The reaction O-H* + CoCp2 → O-Co(C5H5)* + CpH (CoCp2 = bis(cyclopentadienyl)cobalt) at a full inhibitor layer of bis(dimethylamino)dimethylsilane (bound by SiMe2(NMe2)2 + H* → SiC4H12N* + C2H7N; 2.1 per nm²), less one molecule per cell, on OH-terminated amorphous SiO2 (4.1 OH nm⁻²) (1.45 nm² cell) was studied in optB88-vdW//r2SCAN+rVV10 (remark: not checked against measurements; one patch of a glass that a learned potential made; the reference layer relaxed to a lower form; the slab has a lower form), where its energy of the adsorbed products relative to the separated reactants equals -0.67 eV and its overall reaction energy, separated reactants to separated products equals 0.45 eV.
Within RPBE, the Σ9 (114)[1-10] symmetric tilt grain boundary in fluorite CoSi2 (remark: not checked against measurements; may include another fault beside the boundary; a lower structure may exist) is found to have a GBE (grain boundary energy) of 1.036 J/m^2.
the Ba3Ti2O7 member of the Ruddlesden-Popper homologous series ((001) film at +2% biaxial strain, space group Fmm2) was studied in HSE06 on r2SCAN+rVV10 geometries (remark: not checked against measurements), where its theoretical band gap equals 4.06 eV.
Within r²SCAN, cubic Al2Pt in Fm-3m, No. 225 (fluorite-type structure, in tension along [110], other stresses relaxed) is found to have a volume change at 1% tensile strain of 0.3 %, a volume change at 2.5% tensile strain of 0.9 %, a volume change at 5% tensile strain of 1.9 %, a volume change at 7.5% tensile strain of 3.2 %, a volume change at 10% tensile strain of 4.6 % and a volume change at 12.5% tensile strain of 6.1 %.
the dissociation of adsorbed Si3H8 into adsorbed SiH3SiH2SiH2 and adsorbed H on the Si-terminated (021) surface of C49-TiSi2 (indexed with a < c < b) was studied in harmonic transition-state theory on optB88-vdW//rev-vdW-DF2 (remark: the same calculation in rev-vdW-DF2 missed its lab check on barriers; an adsorbate has partly split; the barrier may be too low, as DFT didn't follow the whole path), where its log10 of the forward rate coefficient in s⁻¹ at 200 °C equals 11.3, its log10 of the forward rate coefficient in s⁻¹ at 300 °C equals 11.6 and its log10 of the forward rate coefficient in s⁻¹ at 400 °C equals 11.8.
Antimony on the silicon site at the undissociated screw dislocation in cubic Si in Fd-3m, No. 227 (Burgers vector 1/2⟨110⟩, line along ⟨110⟩, core structure: glide set, reconstructed with a double period, one defect per 15.4 Å of line) was studied in HSE06 on r2SCAN geometries (remark: not checked against measurements), where its equilibrium charge state q at the dislocation core for E_F = E_VBM + E_g/2 equals 1 e and its stable q (bulk site, E_F − E_V = E_g/2) equals 1 e.
the gas-phase dissociative ionization e⁻ + SnMe(OMe) → Sn(OMe) + CH3⁺ + 2 e⁻ was studied in ωB97M-V//ωB97X-D3(BJ) (remark: not checked against measurements), where its thermochemical threshold E_th(0 K) equals 12.23 eV.
Ni(CH2CHCH2)2* + H* -> Ni(CH2CHCH2)* + CH3CHCH2* on Ni/Si-terminated NiSi (111) was studied in optB88-vdW//rev-vdW-DF2 (remark: this method puts whole depositions too far uphill), where its reaction energy E_rxn, non-interacting separate adsorbates equals -1.05 eV.
Co substituting for Si (CoSi) in orthorhombic N2OSi2 in Cmc2_1, No. 36 (in its lowest form at each charge) was studied in HSE06 (remark: not checked against measurements), where its defect relaxation volume for q = 0 equals 6.7 Å^3.
Within ωB97M-V//ωB97X-D3(BJ), the gas-phase dissociation HNMe2 → NMe2 + H (parent molecule: dimethylamine) (remark: not checked against measurements) is found to have a bond dissociation energy at 0 K of 3.92 eV.
the aqueous cleavage of the Si-H bond of Si(AsH2)(SiH3)(OH)-H (a cluster model of silicon with arsenic) by OH⁻ (3 further explicit waters, etchant at 1 mol/L, associative path) was studied in ωB97M-V/SMD//B3LYP-D4 (remark: this method missed its lab check), where its electronic energy of the product complex relative to the isolated reactants equals -129.1 kJ mol⁻¹.
Within transition-state theory on ωB97M-V//r2SCAN+rVV10 with a CCSD(T) cluster correction, the reaction Cl* + H* → HCl(g) (recombinative desorption) at the two atoms of one dimer (Si-Cl and Si-H) on (001)-(2×1) surface of Si0.75Ge0.25 strained to silicon (−1.0%), hydrogen-terminated away from the reaction site (2.36 nm² cell) (remark: r2SCAN+rVV10 missed its lab check on barriers; one random arrangement of the alloy; the products lie above the transition state; the saddle may be that of another motion) is found to have a log₁₀ of the first-order rate constant for barrier crossing at 400 °C, in s⁻¹ of -6.2, a log₁₀ of the first-order rate constant for barrier crossing at 600 °C, in s⁻¹ of -1.4, a log₁₀ of the first-order rate constant for barrier crossing at 800 °C, in s⁻¹ of 1.7 and a log₁₀ of the first-order rate constant for barrier crossing at 1000 °C, in s⁻¹ of 3.8.
the gas-phase reaction Hf(NMe2)(OMe)3 → Hf(OMe)3 + NMe2 was studied in PBE0-D3(BJ), where its reactant Hf-N distance to the leaving group equals 2.033 Å, its total Mayer-Wiberg bond order to the leaving ligand equals 0.92, its relaxed force constant of the bond that breaks equals 309 N/m, its q_Bader(leaving ligand) in the reactant equals -0.61 e and its ΔE_elec for dissociation into unrelaxed fragments equals 388 kJ mol⁻¹.
Within PBEsol (partly with r2SCAN force constants) + T-matrix and Boltzmann transport, Zn substituting for Si (ZnSi) in 4H-CSi (4H polytype, hexagonal (h) Si site, charge -2, no free-carrier scattering, averaged over directions) (remark: the same calculation in r2SCAN missed its lab check on dopants that give free carriers; the defect's scattering is probably a little low; from a small supercell, whose images affect the defect strongly) is found to have a critical defect density n_c for a 10% loss of lattice thermal conductivity (LTC) at 300 K of 2.5e+18 cm⁻³ and a critical defect density n_c for a 50% loss of lattice thermal conductivity (LTC) at 300 K of 7.1e+19 cm⁻³.
the gas-phase dissociative electron attachment e⁻ + Ta(OH)4 → Ta(OH)3 + OH⁻ was studied in PBE0-D3(BJ)//ωB97X-D3(BJ) (remark: not checked against measurements), where its thermochemical threshold E_th(0 K) equals 2.88 eV.
The ligand transfer F* + Si(CH3)4 → CH3* + SiF(CH3)3, which hands CH3 to a top Hf atom (originally bonded to 5 F and 3 O) on F-terminated m-HfO2(-111) (18.3 F nm⁻²) (1.31 nm² cell) was studied in RPBE//r2SCAN+rVV10 (remark: not checked against measurements; other bonds change too; the product has a lower form; the starting site has a lower form; the surface is metastable, as it has a lower form), where its overall reaction energy, separated reactants to separated products equals 1.64 eV and its E_des of the gaseous product equals -0.51 eV.
Within r2SCAN+rVV10, Hf0.5Zr0.5O2 (polar orthorhombic Pca2₁) doped with Sm on 18.8% of the cation sublattice and charge-balanced by vacancies on 4.69% of O sites (stress-free, one quasi-random Hf13Zr13Sm6O61 cell) (remark: the polar phase is strongly distorted; a more distorted form of the stress-free polar phase is lower) is found to have a unit-cell volume per cation site of 35.02 Å^3 and an average polar distortion amplitude per anion, measured from the fluorite positions of 0.187 Å.
Within r²SCAN, InP (F-43m) with Sn on 3.12% of the In sites (6.1×10²⁰ cm⁻³) (periodic array of neutral dopants, at the undoped r2SCAN+rVV10 lattice, no spin-orbit coupling) (remark: not checked against measurements; one dopant per cell can't show mixed charge states) is found to have a number of conduction-band electrons per donor of 1.
water attack facilitated by H3PO4(aq) on the SiN_x model cluster Si(NH2)3-NHSiF3 with rupture of the Si–N bond (3 further explicit waters, etchant at 1 mol/L, associative path) was studied in ωB97M-V/C-PCM//B3LYP-D4 (remark: this method missed its lab check), where its ΔG of the reactant complex vs. separated reactants (25 °C) equals 10.0 kJ mol⁻¹, its Gibbs energy of activation Δ‡G for TS1 measured from the isolated reactants (formation of the Si-O bond, 25 °C) equals 24.9 kJ mol⁻¹, its G_rel of the 1st intermediate (adduct, T = 25 °C, referenced to separated reactants) equals 13.6 kJ mol⁻¹, its G(INT2, adduct) − G(separated reactants) at 25 °C equals 23.0 kJ mol⁻¹, its Gibbs energy of the third reaction intermediate (adduct) minus the summed Gibbs energies of the individual reactants at 25 °C equals -31.9 kJ mol⁻¹ and its G(INT4, adduct) − G(separated reactants) at 25 °C equals 29.7 kJ mol⁻¹.
single nickel adatom on suspended monolayer WS2 (1H polytype) without defects was studied in r2SCAN+rVV10 (remark: not checked against measurements), where its barrier to cross the sheet from its landing position equals 3.83 eV.
polar o-Hf0.5Zr0.5O2 with 6.25% of the cations replaced by Ge ((111) film at -1% biaxial strain, one quasi-random Hf15Zr15Ge2O64 cell, uniform polarization reversal with oxygen crossing the cation planes, through Pbcm) was studied in LDA (remark: not checked against measurements), where its energy barrier to polarisation reversal, ΔE_b equals 140.6 meV per formula unit, its ΔE between final and initial polarization states, E_final − E_initial, with dopants kept on their original sites equals -4.2 meV per formula unit and its P_s = ΔP/2 along the c axis equals 74.1 μC/cm².
Rh(C2H4)2Cp adsorbed on Al/Rh-terminated RhAl(110) was studied in rev-vdW-DF2, where its shortest interfacial C–Rh bond, adsorbate C to surface Rh equals 2.46 Å, its max. Rh-C bond length (adsorbate) equals 2.33 Å and its longest carbon-carbon bond length in the adsorbate equals 1.45 Å.
the protonolysis reaction Co(CH2CHCH2)(CO)3(g) + CH3OH(g) → Co(CH3O)(CO)3(g) + CH3CHCH2(g) was studied in ωB97M-V//ωB97X-D3(BJ) (remark: this method missed its lab check on activation energies), where its enthalpy of the singlet transition state relative to the separated reactants at 298 K equals 97.8 kJ mol⁻¹.
Within r²SCAN, substitutional V on the W site at a stacking fault on the (110) plane in tetragonal Si2W in I4/mmm, No. 139 (with a shift of 1/4[1-11]) (remark: not checked against measurements) is found to have an E_seg at the site nearest the fault plane, negative for binding of -0.203 eV.